First-principles data

compound; symmetry; method; mixing energy relative to Si2CSn and Si2CGe in the Fmm2 structure [meV per atom]
Si6C3SnGe2; Fmm2; HSE06 hybrid DFT; -0.320